Task: estimate the HSE06 on r2SCAN geometries result for an O atom (bonded to 2 In and 2 Zn at 2.04 to 2.20 Å) in amorphous In-Ga-Zn-O (In:Ga:Zn = 2:1:3) (pristine, quenched model 5) (remark: such values missed their lab check; a learned potential made the glass).
Answer: ¹⁷O C_Q -2.96 MHz